First-principles data

crystal & symmetry & system & theory & remark & result \\
\hline
zinc-blende GaP & F-43m & Zn on Ga's site next to interstitial H, charge -1, spin 1/2, about Cs symmetry, nucleus: H with 1 P at 1.51 Å, part of the defect, 4.08 Å from the atom with the most spin & HSE06 hybrid DFT & this charge is never the stable one & isotropic ¹H HFCC a_iso 405 MHz; axial component b of the ¹H hyperfine tensor (with A∥ = a + 2b) 0.62 MHz; site spin magnetisation (Voronoi-cell integration) 0.206 electrons; s-orbital spin population in the atom's PAW sphere 0.104 electrons; PAW-sphere p spin population of the atom -0.001 electrons \\
zinc-blende InP & - & Hᵢ–B_In pair, charge 0, spin 1/2, about C3v symmetry, nucleus: H with 1 B at 1.27 Å, part of the defect, 1.94 Å from the atom with the most spin & r2SCAN on HSE06 geometries & this charge is never the stable one & isotropic ¹H HFCC a_iso 68.2 MHz; axial component b of the ¹H hyperfine tensor (with A∥ = a + 2b) 23.8 MHz; site spin magnetisation (Voronoi-cell integration) 0.123 electrons \\
wurtzite GaN & P63mc & Mn on Ga's site next to interstitial H, charge +1, spin 2, about Cs symmetry, nucleus: H with 1 N at 1.01 Å and 1 Mn at 1.94 Å, part of the defect, 1.94 Å from the atom with the most spin & HSE06 hybrid DFT & - & isotropic ¹H HFCC a_iso -5.98 MHz; axial component b of the ¹H hyperfine tensor (with A∥ = a + 2b) 13.2 MHz; site spin magnetisation (Voronoi-cell integration) 0.082 electrons; s-orbital spin population in the atom's PAW sphere -0.005 electrons; PAW-sphere p spin population of the atom 0.008 electrons \\
theta-Al₂O₃ & - & Hᵢ–N_O pair, charge -1, spin 1/2, on the O site with 3 Al at a mean 1.83 Å, about Cs symmetry, nucleus: H with 1 N at 1.09 Å, part of the defect and with the most spin & DD-PBE0 on HSE06 geometries & this charge is never the stable one & isotropic ¹H HFCC a_iso -7.89 MHz; axial component b of the ¹H hyperfine tensor (with A∥ = a + 2b) 35.2 MHz; site spin magnetisation (Voronoi-cell integration) 0.274 electrons \\
ZrHfO₄ & Pc, monoclinic & Hᵢ–Y_Hf pair, polar orthorhombic phase, Hf and Zr in alternate (001) planes, charge +1, spin 1/2, about C1 symmetry, nucleus: H with 1 O at 0.97 Å, 1 Hf at 2.42 Å, 1 Zr at 2.42 Å and 1 Y at 2.74 Å, part of the defect, 2.97 Å from the atom with the most spin & PBEsol on HSE06 geometries & - & isotropic ¹H HFCC a_iso -0.14 MHz; axial component b of the ¹H hyperfine tensor (with A∥ = a + 2b) 1.98 MHz; site spin magnetisation (Voronoi-cell integration) -0.001 electrons \\
wurtzite AlN & P63mc & Y on Al's site next to interstitial H, charge 0, spin 1/2, about Cs symmetry, nucleus: H with 2 Al at 2.00 Å, 4 N at 2.04 to 2.28 Å and 1 Y at 2.15 Å, part of the defect and with the most spin & r2SCAN on HSE06 geometries & this charge is never the stable one & isotropic ¹H HFCC a_iso 1082 MHz; axial component b of the ¹H hyperfine tensor (with A∥ = a + 2b) 2.23 MHz; site spin magnetisation (Voronoi-cell integration) 0.509 electrons \\
bixbyite In2O3 & Ia-3 & C on O's site next to interstitial H, charge 0, spin 1/2, about C1 symmetry, nucleus: H with 1 C at 1.10 Å, part of the defect, 1.1 Å from the atom with the most spin & PBEsol on HSE06 geometries & this charge is never the stable one & isotropic ¹H HFCC a_iso -27.0 MHz; axial component b of the ¹H hyperfine tensor (with A∥ = a + 2b) -13.7 MHz; site spin magnetisation (Voronoi-cell integration) 0.057 electrons \\
m-HfO₂ & - & Hᵢ–Sc_Hf pair, charge +1, spin 1/2, about C1 symmetry, nucleus: H with 1 O at 0.98 Å and 1 Sc at 2.27 Å, part of the defect, 2.67 Å from the atom with the most spin & HSE06 hybrid DFT & - & isotropic ¹H HFCC a_iso 0.26 MHz; axial component b of the ¹H hyperfine tensor (with A∥ = a + 2b) 3.03 MHz; site spin magnetisation (Voronoi-cell integration) -0.001 electrons \\